According to optB88-vdW//r2SCAN+rVV10, the reaction Si(OH)(OtBu)3 → Si(OH)(OtBu)2* + OtBu* (Si(OH)(OtBu)3 = tris(tert-butoxy)(hydroxy)silane) at a full inhibitor layer of aniline (bound by aniline → C6H6N* + ½ H2; 2.7 per nm²), less one molecule per cell, on bare W(110) (1.48 nm² cell) (remark: not checked against measurements) has a reaction energy from the separated reactants to the adsorbed products of 0.27 eV.

At the RPBE//r2SCAN+rVV10 level, an inhibitor layer of aniline (bound by aniline → C6H6N* + ½ H2) on bare TaN(100), cubic phase, distorted (1.54 nm² surface unit cell) (remark: r2SCAN+rVV10 missed its lab check on layers' densities and losses; its electronic state is in doubt) shows a maximum coverage before sites run out or added molecules gain over 1.3 eV less than the first of 3.9 molecules per nm².

According to transition-state theory on rev-vdW-DF2//r2SCAN+rVV10, the reaction C5H9O2* + H2O → tBuCOOH + OH* at a full inhibitor layer of pivalic acid (bound by tBuCOOH + OH* → C5H9O2* + H2O; 3.3 per nm²) on a-HfO2 with an OH site density of 6.7 sites/nm² (1.19 nm² surface unit cell, gas-phase pressure of 10 Pa) (remark: r2SCAN+rVV10 missed its lab check on layers' densities and losses; a higher saddle may lie on the way; one patch of a glass that a learned potential made) has a lg(k_rev/s⁻¹), T = 250 °C of 11.0 and a log10 of the probability of reaction per gas-surface collision at 250 °C of -5.9.

At the transition-state theory on r2SCAN+rVV10 level, the reaction MoOCl3* + H2 → MoHCl3(OH)* on amorphous Ta2O5 (4.7 OH per nm²) that has undergone O-H* + MoOCl4 → O-MoOCl3* + HCl (1.27 nm² surface unit cell, gas-phase pressure of 10 Pa) (remark: not checked against measurements; one patch of a glass that a learned potential made; the precursor's own reaction is doubtful; the slab has a lower form; with estimated vibrations) shows a log10(A / s⁻¹) for the reaction from the adsorbed state at 250 °C of 10.4 and a log10 of the first-order rate constant for reaction of the adsorbed species, in s⁻¹, at 250 °C of -7.6.

At the optB88-vdW//r2SCAN+rVV10 level, the reaction RuO4 → RuO3* + O* at a full inhibitor layer of butyl(dimethylamino)dimethylsilane (bound by SiMe2(nBu)(NMe2) → SiC8H20N* + ½ H2; 1.3 per nm²) on bare Cu(111) (1.48 nm² cell) (remark: not checked against measurements) shows an apparent barrier (transition state vs. separated reactants) of -2.07 eV, an activation energy E_a referenced to the adsorbed state of 1.12 eV, a change in transition-state energy due to the inhibitor (inhibited − uninhibited, most favorable site on each) of -0.17 eV and a reaction energy from the separated reactants to the adsorbed products of -2.08 eV.

At the transition-state theory on rev-vdW-DF2//r2SCAN+rVV10 level, MoF6 adsorbed on a full inhibitor layer of acetic acid (bound by AcOH → C2H3O* + O* + ½ H2; 3.9 per nm²) on bare Mo(110) (1.54 nm² cell, gas at 10 Pa) (remark: not checked against measurements; the adsorbed precursor is ionized, so this holds only at about one per cell; with estimated vibrations) shows a log10 θ_mol,eq (fractional, non-reactive) at 400 °C of -5.1.

According to r2SCAN+rVV10, tetrakis(tert-butoxo)hafnium adsorbed on amorphous Si2N2O surface terminated with 1.7 NH2, 3.4 OH and 3.4 NH groups per nm² (1.18 nm² surface unit cell) (remark: a lower, reacted state exists; crowded by its periodic images; one patch of a glass that a learned potential made; the slab has a lower form) has a minimum interatomic distance between Hf of the adsorbed molecule and O of the substrate surface of 2.43 Å, a minimum interatomic distance between O of the adsorbed molecule and H of the substrate surface of 2.00 Å, a maximum adsorption-induced Hf–O bond stretching in the molecule of 5 % and a net charge of the adsorbed molecule by Bader charge analysis of 0.00 e.

According to transition-state theory on rev-vdW-DF2//r2SCAN+rVV10, the reaction Mo(CO)6 → Mo(CO)5* + CO* at a full inhibitor layer of 1-octanethiol (bound by OctSH → C8H17S* + ½ H2; 5.6 per nm²) on clean TiN(100) (1.78 nm² surface unit cell, gas-phase pressure of 10 Pa) (remark: not checked against measurements; from a constrained structure, not a true saddle; other bonds change too; the final products' energy is unknown; with estimated vibrations) has a log10(net TOF / s⁻¹) at 150 °C, without competing reactions of -106.1, a log10(net TOF / s⁻¹) at 250 °C, without competing reactions of -86.2 and a log10(net TOF / s⁻¹) at 350 °C, without competing reactions of -72.6.